DFT-HSE06 gives RaB2PbO6 in R-3 a calculated largest energy gap near the Fermi level of 3.444 eV and a calculated energy gap between occupied and unoccupied states of 3.444 eV. DFT-PBEsol gives Ag3 Al2 Sr1 in P6/mmm a C33 of 135.5 GPa, a C44 of 40.84 GPa and a VRH Poisson's ratio of 0.324. DFT-r2SCAN gives Nb incorporated on the Sc sublattice (NbSc) in Au2 Rh1 Sc1 in P4/mmm (on 1 of 8 sublattice sites) a substitution energy of 2.87 eV. DFT-r2SCAN gives Co2 Fe7 (0001) in P-3m1 (slab thickness = 21.8 Å) a net magnetic moment μ of 2.51 Bohr magnetons per atom. vdW-DF3-opt1 gives Cu substituting for Pd (site 1 of 3) in Sr2Pd4ZnP3 in P-4m2 (1 in 16) a density of states within about 0.4 eV of the Fermi energy of 0.461 states/eV per atom. r²SCAN+rVV10 gives Co incorporated on the Al sublattice (CoAl) in Ag1 Al1 O2 in P63/mmc (on 1 of 8 sublattice sites) a substitution energy of 4.73 eV. DFT-r2SCAN predicts that a neutral C-on-N antisite (site 3 of 3) in Hf4Zr2CN5 in C2/m (36-atom cell) has a density of states within about 0.4 eV of the Fermi energy of 0.261 states/eV per atom. MEAM (force field) gives Co5 Cr1 in Amm2 an incompressibility of 200 GPa. DFT-r2SCAN predicts that a neutral B interstitial in Sc2Rh5P2 in P4/mmm (36-atom cell) has a density of states within about 0.4 eV of the Fermi energy of 0.456 states/eV per atom. HISS gives Ag1 Ca5 Pd4 (101) in P4/mmm (slab thickness = 3.4 Å) a calculated E_gap of 0.00 eV. r²SCAN+rVV10 gives S6 Sn5 (010) in C2/m (slab thickness = 5.6 Å) an electron work function of 4.90 eV. r²SCAN+D3(BJ) predicts that ordered K0.75Na0.25H in Pm-3m has an incompressibility of 17 GPa. PBEsol+DMFT predicts that WV2O6 in P42/mnm has a max. long-lived d moment (PM state) of 1.909 μB and a maximum short-time (τ = 0) d-shell moment of 2.153 μB. mTASK gives Be1 Na1 P1 in P-6m2 (remark: doubtful) an electron effective mass m* of 0.74 m₀. DFT-PBEsol gives Fe1 Ir4 Ru1 (110) in Pmmm (slab thickness = 6.5 Å) an electron work function of 5.35 eV. optB88-vdW predicts that the (10-10) surface of ScPd2Ga in P63/mmc (3.7 Å film) has an electron work function of 4.06 eV.